DFT results

VNO2F6 (Cmmm) / HSE06+D3(BJ) / minimum optical phonon frequency ω_min at the Γ point (imaginary modes negative) 26.93 cm^-1
ordered NaInS1.5Se0.5 (No. 5) / HSE06 / minimum optical phonon frequency ω_min at the Γ point (imaginary modes negative) 69.35 cm^-1
CdSnAs2 (P-4m2) / PBEsol / minimum optical phonon frequency ω_min at the Γ point (imaginary modes negative) 42.34 cm^-1 / average lattice thermal conductivity at 300 K 8.541 W m-1 K-1 / lattice thermal conductivity perpendicular to the c axis at 300 K 9.022 W m-1 K-1 / lattice thermal conductivity κ_L along c at 300 K 7.579 W m-1 K-1 / Tr(κ_L)/3 at 300 K with zero isotopic mass variance 8.753 W m-1 K-1; vs expt.: CdSnAs2 (I-42d): thermal conductivity 4 W/(m K) (298 K)
V7Ge (No. 200) / r2SCAN / minimum optical phonon frequency ω_min at the Γ point (imaginary modes negative) 145.6 cm^-1
BaB2ZrS3O3 (No. 1) / HSE06 / minimum optical phonon frequency ω_min at the Γ point (imaginary modes negative) 77.53 cm^-1
GaBP2 (No. 156) / r2SCAN / minimum optical phonon frequency ω_min at the Γ point (imaginary modes negative) 74.68 cm^-1
Al4BAs5 (No. 160) / PET-OMat-S (machine-learned potential) / minimum optical phonon frequency ω_min at the Γ point (imaginary modes negative) 51.36 cm^-1
Mg5SeTe4 (I-4m2), -2% biaxial strain in the (001) plane / r2SCAN / minimum optical phonon frequency ω_min at the Γ point (imaginary modes negative) 39.53 cm^-1 / average electronic part of the relative permittivity 4.868 / static refractive index n(0) averaged over directions 2.206 / optical anisotropy Δn (n_e − n_o) 0.017
Y2AsN (No. 123), pressurized to 10 GPa / vdW-DF3-opt2 / minimum optical phonon frequency ω_min at the Γ point (imaginary modes negative) -130.4 cm^-1
Al3Co (No. 194) / EAM (force field) / minimum optical phonon frequency ω_min at the Γ point (imaginary modes negative) 30.55 cm^-1
InGa2AlP4 (P-42m), -0.5% biaxial strain in the (001) plane / PBEsol / minimum optical phonon frequency ω_min at the Γ point (imaginary modes negative) 77.84 cm^-1 / average electronic part of the relative permittivity 10.18 / static refractive index n(0) averaged over directions 3.191
Ca3MgO4 (No. 215) / PBEsol / minimum optical phonon frequency ω_min at the Γ point (imaginary modes negative) 162.2 cm^-1
PdRb2H6 (No. 225), under uniaxial strain of -0.8% in the [110] direction / r2SCAN / minimum optical phonon frequency ω_min at the Γ point (imaginary modes negative) 76.50 cm^-1 / average electronic part of the relative permittivity 2.663 / static refractive index n(0) averaged over directions 1.632
Ca3AsBrCl2 (P4/mmm) / PET-OMAD-S (machine-learned potential) / minimum optical phonon frequency ω_min at the Γ point (imaginary modes negative) 28.46 cm^-1
TaNb2Mn (Immm), on the lattice of HfNb2Mn / r2SCAN / minimum optical phonon frequency ω_min at the Γ point (imaginary modes negative) 128.5 cm^-1
CsCl-type KH (Pm-3m), +1.2% biaxial strain in the (001) plane / r2SCAN / minimum optical phonon frequency ω_min at the Γ point (imaginary modes negative) 405.2 cm^-1 / average electronic part of the relative permittivity 2.877 / static refractive index n(0) averaged over directions 1.696 / optical anisotropy Δn (n_e − n_o) -0.004; vs expt.: unstrained KH (Fm-3m): refractive index 1.453 (at 589 nm, 298 K)
LT-zirconium molybdate, under uniaxial strain of +1% in the [010] direction / r2SCAN / minimum optical phonon frequency ω_min at the Γ point (imaginary modes negative) 32.87 cm^-1 / average electronic part of the relative permittivity 3.447 / static refractive index n(0) averaged over directions 1.857
ordered CsFe2Se1.5S0.5 (No. 38) / r2SCAN / minimum optical phonon frequency ω_min at the Γ point (imaginary modes negative) 62.17 cm^-1
Mo3TiS4Te4 (No. 156), under uniaxial strain of +0.5% in the [11-20] direction / rVV10 / minimum optical phonon frequency ω_min at the Γ point (imaginary modes negative) 14.14 cm^-1
HfZr2C3 (P3m1), +1.6% biaxial strain in the (0001) plane, other dimensions held / HSE06 / minimum optical phonon frequency ω_min at the Γ point (imaginary modes negative) 83.40 cm^-1
InCd2LiSe2S2 (No. 42) / r2SCAN / minimum optical phonon frequency ω_min at the Γ point (imaginary modes negative) 58.49 cm^-1 / average electronic part of the relative permittivity 5.423 / static refractive index n(0) averaged over directions 2.329
Mg2CdZn2Se5 (R3m) / PBEsol / minimum optical phonon frequency ω_min at the Γ point (imaginary modes negative) 24.97 cm^-1
CsRbV2N4 (F-43m), -1% uniaxial strain along [110] / PBEsol / minimum optical phonon frequency ω_min at the Γ point (imaginary modes negative) -46.93 cm^-1
CuCaO2 (No. 123), under uniaxial strain of +2% in the [100] direction / SevenNet-0 (machine-learned potential) / minimum optical phonon frequency ω_min at the Γ point (imaginary modes negative) 107.6 cm^-1
PdNb (No. 51) / HISS / minimum optical phonon frequency ω_min at the Γ point (imaginary modes negative) 12.02 cm^-1
Cd2NiCo (No. 123) / PBEsol / minimum optical phonon frequency ω_min at the Γ point (imaginary modes negative) 108.6 cm^-1
InPO4 (Cmmm), +3.6% shear strain between [010] and [100] / r2SCAN (remark: doubtful: two programs disagree under PBEsol) / minimum optical phonon frequency ω_min at the Γ point (imaginary modes negative) -138.5 cm^-1
Ga6P2AsSb3 (No. 156) / PBEsol / minimum optical phonon frequency ω_min at the Γ point (imaginary modes negative) 32.38 cm^-1 / average lattice thermal conductivity at 300 K 14.18 W m-1 K-1 / lattice thermal conductivity perpendicular to the c axis at 300 K 16.74 W m-1 K-1 / Tr(κ_L)/3 at 300 K with zero isotopic mass variance 14.40 W m-1 K-1
ordered Sr2Cd0.5Hg0.5PAs (No. 6) / r2SCAN / minimum optical phonon frequency ω_min at the Γ point (imaginary modes negative) 22.10 cm^-1
SnGaAlI6 (No. 146) / LDA / minimum optical phonon frequency ω_min at the Γ point (imaginary modes negative) 29.53 cm^-1
KCdI2Br (P4/mmm) / PET-MAD-S 1.6 (machine-learned potential) / minimum optical phonon frequency ω_min at the Γ point (imaginary modes negative) -32.89 cm^-1
LaNbO4 (P4/nbm) / SevenNet-0 (machine-learned potential) / minimum optical phonon frequency ω_min at the Γ point (imaginary modes negative) 39.76 cm^-1